Computed values

| crystal | case | functional | remark | quadrupole coupling C_Q of ¹⁷O [MHz] |
|---|---|---|---|---|
| amorphous InGaZnO4 (cooled at 270 K/ps) | O atom (bonded to 4 In at 2.13 to 2.35 Å), defect-free, quenched sample 6 | HSE06 on r2SCAN geometries | such values missed their lab check; a learned potential made the glass | -2.29 |